Computed values

hexagonal Ru (No. 194), (20-21) surface plane, unreconstructed stepped surface, (10-11) terraces with closely spaced top two planes, PBEsol minimum-energy edge termination with 8-fold coordinated Ru as its least coordinated atom by RPBE on rescaled PBEsol geometries (remark: not checked against measurements) -> surface energy 2.77 J/m²
fluorinated wurtzite ZnO(10-10), with 11.9 F per nm², band of the antisymmetric Zn-F stretch of F bonded to three Zn (mixed with the skeletal bend at Zn bonded to four F and O; skeletal bend at Zn bonded to two F and two O; 12 modes per cell), 1.3 nm² cell by rev-vdW-DF2 -> mean length of the stretching bonds 2.030 Å
BN (F-43m), interstitial H, charge 0, spin 1/2, about C3v symmetry, nucleus: N with 1 H at 1.05 Å and 3 B at 1.52 Å, 2.36 Å from the atom with the most spin by HSE -> principal ¹⁴N hyperfine value (smallest in size) 48.0 MHz, principal ¹⁴N hyperfine value (middle in size) 48.0 MHz, principal ¹⁴N hyperfine value (largest in size) 79.9 MHz, core-polarization part of the isotropic ¹⁴N hyperfine coupling -10.0 MHz
H2O adsorbed on dried amorphous SiO2, with strained, exposed Si and 1.4 free OH per nm², coverage 0.69 per nm², intact by RPBE-D3//r2SCAN+rVV10 (remark: the same calculation in r2SCAN+rVV10 missed its lab check; one small patch, and a learned potential made the glass; the surface is metastable, as it has a lower form; at best metastable, as a reacted form is lower in r2SCAN+rVV10) -> adsorption energy (negative if bound) -0.73 eV
(2×2) phase of fcc-site O on Ir(111) at 1/4 ML coverage, Cl atom (in Cl2Si; bonded to Si, and to Ir of the surface) of reacted SiHCl3 (split into Cl2Si (on Ir and O), H (on O) and Cl (on Ir)), surface concentration Γ = 0.98 nm⁻² by r2SCAN+rVV10 (remark: other products may be lower) -> bond length Cl-Si 2.15 Å, bond length Cl-Ir (to the surface) 2.52 Å, height above the adsorbate-free surface's top heavy atom 1.3 Å
the reaction SiH2F2* → SiHF2* + H* on Si-terminated hexagonal MoSi2(10-11) by harmonic transition-state theory on RPBE//rev-vdW-DF2 (remark: the surface itself rearranges; a pose with a barely broken bond is lower; the saddle is mainly another motion than the bond's breaking) -> log10 of the backward rate constant in s⁻¹ (300 °C, per site at unit coverages) 7.1
m-HfO<sub>2</sub> (-101) slab in vacuum (P21/c, 8 cation layers), with 3 adsorbed NH<sub>3</sub> per face in a 35 Å² surface unit cell by r2SCAN+rVV10 (remark: not checked against measurements; some molecules are loosely bound and turn easily; sensitive to the arrangement of H) -> mean bond length of NH2 bound to 2 cations (at the face with the lower vacuum level) 2.29 Å, mean Bader charge of NH2 bound to 2 cations (at the face with the lower vacuum level) -0.63 e, mean bond length of NH3 bound to 1 cation (at the face with the lower vacuum level) 2.41 Å, mean Bader charge of NH3 bound to 1 cation (at the face with the lower vacuum level) 0.04 e, mean bond length of O bound to 3 cations (at the face with the lower vacuum level) 2.10 Å, mean Bader charge of O bound to 3 cations (at the face with the lower vacuum level) -1.31 e
reaction SiHF<sub>3</sub>(g) + e⁻ → SiF<sub>3</sub>⁺(g) + H(g) + 2e⁻ by CCSD(T)//ωB97X-D3(BJ) (remark: not checked against measurements) -> thermochemical threshold energy at 0 K 13.37 eV
adsorbed Br atom on O-precovered Mo(110), O precoverage 10.7 × 10¹⁴ cm⁻², in-plane cell area 1.12 nm² by rev-vdW-DF2 (remark: this method missed its lab check on clean surfaces; the layer has a lower arrangement that the search missed) -> adsorption energy (negative if bound) -3.62 eV, change in adsorption energy from the clean surface (positive if weaker) 0.44 eV
Si3N4 on the polar faces of GaN, N atom (bonded to 1 H at 1.01 Å and 2 Si at 1.71 to 1.73 Å; 4.8 Å into the amorphous Si3N4 from the interface at the N face (000-1) of GaN) in a stack by HSE (remark: one small model of the interface) -> intrinsic-atomic-orbital (IAO) charge of N (ground state) -1.02 e
bare NiSi(010), in the setting Pnma, whose b is the shortest axis, Si atom (in Cl3Si; bonded to 3 Cl, and to Si of the surface) of reacted SiCl4 (split into Cl3Si (on Ni and Si) and Cl (on Si)), coverage 0.89 per nm² by r2SCAN ΔSCF on r2SCAN+rVV10 geometries (remark: its lab check passed, but had no case like this; the thin slab distorts; the surface is metastable, as it has a lower form; other products may be lower) -> core-level Si 2p3/2 binding energy (from the Fermi level, calibrated to one measured line) 101.98 eV, core-level Si 2p3/2 binding-energy shift (relative to the substrate's own line) 2.42 eV, initial-state part of the Si 2p3/2 shift (relative to the substrate's own line) 1.59 eV, final-state (screening) part of the Si 2p3/2 shift (relative to the substrate's own line) 0.83 eV
amorphous SiO<sub>2</sub> with one added Be atom, energetically preferred site of each cell, arithmetic mean over cells by HSE06 on r2SCAN geometries (remark: not checked against measurements; a learned potential made the glass) -> transition level above valence band (+2/0) 3.60 eV
cubic PtAl<sub>2</sub> (No. 225), 0.2 at% Al above stoichiometry by PBEsol + transition-state theory with r2SCAN vibrations (remark: the same calculation in r2SCAN missed its lab check on diffusion in compounds; a lower path may exist) -> Arrhenius activation energy at 300 °C of the net-transport (not tracer) diffusivity of Al 1.29 eV, log10 of the net-transport (not tracer) diffusivity of Al in cm²/s at 100 °C -20.4, log10 of the net-transport (not tracer) diffusivity of Al in cm²/s at 300 °C -14.3, log10 of the net-transport (not tracer) diffusivity of Al in cm²/s at 400 °C -12.6
cubic Pt (No. 225), isolated 0.9 nm thick (111) slab, 4-monolayer film, J ∥ [10-1], 300 K by RPBE on rescaled PBEsol geometries (remark: not checked against measurements) -> ballistic conductance per width (Fermi level shifted by -0.2 eV) 20.7 G₀/nm, ballistic conductance per width (Fermi level shifted by -0.1 eV) 21.4 G₀/nm, ballistic conductance per width (Fermi level shifted by +0.1 eV) 17.7 G₀/nm, ballistic conductance per width (Fermi level shifted by +0.2 eV) 16.3 G₀/nm
amorphous In-Zn oxide (In:Zn = 5:1), O atom (bonded to 4 In and 1 Zn at 2.21 to 2.38 Å), defect-free, quenched sample 1 by r2SCAN with semicore states (remark: such values missed their lab check; a learned potential made the glass) -> quadrupole coupling C_Q of ¹⁷O 1.40 MHz
Ca/Ti co-substituted wurtzite GaN with cation-site fractions of 16.7% Ca and 16.7% Ti, (0001)-oriented film at +2% biaxial strain, single Ga<sub>32</sub>Ca<sub>8</sub>Ti<sub>8</sub>N<sub>48</sub> special quasirandom structure by r2SCAN+rVV10 -> effective coordination number of Ga 3.9, mean bond length of Ga 1.970 Å, effective coordination number of Ca 4.1, mean bond length of Ca 2.305 Å, effective coordination number of Ti 3.8, mean bond length of Ti 1.938 Å
Cl substituting for Al at the coincidence interface of NiAl(110) with bcc Ta(110), minimum-energy site, one solute / 0.70 nm², 2:3 surface supercell match, θ = 0°, Ta strains 0.1% and 0.1% by r²SCAN (remark: an idealized interface, with no sites tried inside the Ta) -> shortest Cl-Ta distance from the solute 2.40 Å, shortest Cl-Ni distance from the solute 2.46 Å, shortest Cl-Al distance from the solute 2.86 Å, Bader charge of the Cl solute -0.81 e, Voronoi volume of the Cl solute 14.9 Å³
second intermediate in the aqueous cleavage of the Si-O bond of Si(OH)2(O⁻)-OSiH3 (a cluster model of SiO2 in an alkali) by HF with H3O⁺, 3 further explicit waters, etchant at 1 mol/L, its parts already together, associative path; at this point: adduct by B3LYP-D4/C-PCM -> Si-O distance (bond to the leaving group) 1.895 Å, Si-F distance (new bond) 1.689 Å, angle between the new bond and the bond to the leaving group 178 degrees
amorphous mixed oxide of indium, gallium and zinc in the atomic proportions 1:3:2, O atom (neighbours Ga at 1.82 Å (which has 3 O), Ga at 1.87 Å (4 O), Zn at 1.96 Å (4 O); 2.89 Å from the defect) at an O vacancy (charge +1; the missing O was bonded to 3 Ga; nearest metals Ga at 1.7 Å, Ga at 1.9 Å, Ga at 2.2 Å, Ga at 3.4 Å and Ga at 3.5 Å) by HSE06 on r2SCAN geometries (remark: a learned potential made the glass; this form is never the stable one in HSE06) -> net s spin on the atom (in its PAW sphere) 0.004 electrons, net p spin on the atom (in its PAW sphere) 0.055 electrons
gaseous CH2(SiH3)2⁺, doublet, cation of: 1,3-disilapropane by ωB97X-D3(BJ) -> shortest Si-H bond length 1.468 Å, longest Si-H bond length 1.488 Å, C-Si bond length 1.983 Å, C-H bond length 1.090 Å
gaseous AuMe3(PMe3)⁻, doublet, in loosely held pieces, anion of: trimethyl(trimethylphosphine)gold by ωB97X-D3(BJ) (remark: the ion is at best metastable) -> shortest Au-C distance 2.117 Å, Au-P distance 4.443 Å
V_O + H near the interface of a-HfO<sub>2</sub> on a-InGa<sub>3</sub>Zn<sub>2</sub>O<sub>8</sub>, 1.4 Å from interface 1 on the amorphous InGa<sub>3</sub>Zn<sub>2</sub>O<sub>8</sub> side by HSE (remark: one site in one model; shallow levels aren't counted; the passivant doesn't stay bonded at the defect; includes a wider rearrangement of the stack; its depth differs with its charge) -> stable charge across the gap of amorphous InGa3Zn2O8 3 e
first intermediate in the aqueous oxidation of the Ge-Si bond of GeH(SiH3)2-SiH3 (a cluster model of SiGe) by HO2⁻, 3 further explicit waters, etchant at 1 mol/L, multistep oxidation; at this point: with the bond whole by ωB97M-V/SMD//B3LYP-D4 -> Ge-Si Wiberg bond order (bond to the leaving group) 0.63, intrinsic atomic orbital charge on the central Ge -0.28 e, intrinsic atomic orbital charge on the leaving Si 0.74 e
P4mm PbTiO<sub>3</sub>(001) slab between two SrO-terminated SrRuO<sub>3</sub>(001) electrodes held at the same potential, 17 cation planes thick, ending in TiO2, cubic perovskite SrRuO3 strained to fit the film, abrupt single-domain model, at the interface that the polarization points toward by r2SCAN+rVV10 (remark: not checked against measurements) -> areal density of contacts from the film's Ti to the electrode's O 6.6 per nm², shortest length of contacts from the film's Ti to the electrode's O 1.83 Å, mean length of contacts from the film's Ti to the electrode's O 1.83 Å, areal density of contacts from the film's O to the electrode's Sr 26.6 per nm², shortest length of contacts from the film's O to the electrode's Sr 2.90 Å, mean length of contacts from the film's O to the electrode's Sr 2.90 Å